Calculated properties

Compound; Space group; System; Method; Remark; Result; observed
CsKS2; Imm2; on the lattice of CsRbS2; HSE06; -; calculated band gap 2.81 eV; -
CdSnAsSb; I212121; -; GGA-PBEsol; -; "shear modulus (Hill average) 20.31 GPa; Young's modulus (Hill average) 53.37 GPa; Poisson's ratio (Hill average) 0.314; longitudinal speed of sound in a polycrystal 3.613 km/s; transverse speed of sound in a polycrystal 1.883 km/s; elastic Debye temperature 199.7 K"; -
As1 Cu1 F1 Sr1; P4/nmm; shear strain of +1.12% between the [100] and [001] directions; SevenNet-0 (machine-learned potential); without LO-TO splitting; highest zone-center phonon 279 cm-1; -
ZnAl2GeN4; Pm; -; LDA; -; formation energy -1.04 eV/atom; -
V₂AlC MAX phase; P6₃/mmc; -; LDA; -; density of states within about 0.2 eV of the Fermi level 0.557 states/eV per atom; -
hexagonal CdTe; -; shear strain of +3% between the [11-20] and [1-100] directions; r²SCAN; -; lowest optical phonon at the zone centre (negative if imaginary) 27.96 cm⁻¹; -
Cu2 Ni3 Y1; P6/mmm; -; r2SCAN+rVV10; -; volume 13.5 Å³/atom; -
Ag1 Ba1 Na1 Se4 Sn1; I-4; -; r²SCAN; -; "lattice constant a 7.461 Å; lattice constant c 8.400 Å; density 4.992 g/cm³; mean distance to the nearest neighbour 2.714 Å"; -
Al1 V1 W1; P3m1; -; GGA-PBEsol; -; "resistivity times mean free path, ρλ (mean over directions) 17.10 10⁻¹⁶ Ω m²; resistivity times mean free path, ρλ (in the basal plane) 14.99 10⁻¹⁶ Ω m²; resistivity times mean free path, ρλ (along c) 23.81 10⁻¹⁶ Ω m²; Poisson's ratio (Hill average) 0.310; longitudinal speed of sound in a polycrystal 5.715 km/s; transverse speed of sound in a polycrystal 3.001 km/s"; -
Cu6 In1 Rh3 Sn2; C2/m; -; r²SCAN; -; lowest optical phonon at the zone centre (negative if imaginary) 72.66 cm⁻¹; -
Ag4 Ru1; R-3m; -; r²SCAN; -; "density of states within about 0.2 eV of the Fermi level 0.497 states/eV per atom; spin polarisation near the Fermi level -31.78 %; largest spin moment on one atom 1.388 μB"; -
Sr2AuAg; P4/mmm; -; LDA; -; volume 26.1 Å³/atom; -
Al3 As2 In1 N2; P3m1; lattice parameters set to GaAl₃N₂As₂ values; HSE06; -; density of states within about 0.2 eV of the Fermi level 0.052 states/eV per atom; -
MgCdZn2Te2Se2; C2; -; GGA-PBEsol; -; "highest zone-centre vibration of the computed cell 290.8 cm⁻¹; energy of mixing from MgCdZn2Te4 and MgCdZn2Se4 in the I-42m structure 9.399 meV/atom"; -
Br3 Cs1 Pb1; R-3c; under biaxial strain of +3% in the (0001) plane, other dimensions fixed; HSE06; -; "calculated smallest direct gap 2.715 eV; energy relative to the unstrained cell 10.32 meV/atom; mean in-plane stress, positive in tension 1.227 GPa"; -
Al1 Ga1 N3 Sc1; P3m1; uniaxial strain ε = +1% along [1-100]; r²SCAN; -; "lattice constant a 3.047 Å; lattice constant c 7.339 Å; density 5.205 g/cm³; mean distance to the nearest neighbour 2.105 Å; shortest distance from Sc to its first shell of neighbours 2.192 Å; longest distance from Sc to its first shell of neighbours 2.210 Å"; -
Al1 Cu1 Se1 Te1; Cc; -; GGA-PBEsol; doubtful; "mean electronic relative permittivity 9.431; long-wavelength refractive index (mean over directions) 3.071"; -
Ca1 Sr2 Te3; P-3m1; -; DD-RSH-CAM; -; calculated band gap 2.76 eV; -
h-MgO; P6₃/mmc; biaxially strained by -0.75% in the (11-20) plane; TPSSh; -; "calculated smallest direct gap 4.383 eV; energy relative to the unstrained cell 0.848 meV/atom; mean in-plane stress, positive in tension -1.422 GPa"; unstrained MgO (rock-salt, Fm-3m): band gap = 8.0 eV (approximate value)
Al2 In4 P3 Sb3; P3m1; uniaxial strain ε = -0.8% along [11-20]; r²SCAN; without LO-TO splitting; highest zone-center phonon 426 cm-1; -
δ-TiN; -; -; HSE06; -; "density of states within about 0.2 eV of the Fermi level 0.323 states/eV per atom; mean Fermi velocity 9.384 10⁵ m/s"; -
C1 Ca1 Cu1 N1; P4/nmm; -; HISS; -; density of states within about 0.2 eV of the Fermi level 0.281 states/eV per atom; -
Cs2 Pb1 S4 Th1; P2/m; -; r2SCAN+SOC; doubtful; hole mass (harmonic mean over directions) 0.590 m_e; -
Al1 As1; P4₂/mnm; -; RS-DDH; -; calculated band gap 2.02 eV; Al1 As1 (F-43m): band gap = 2.16 eV (approximate)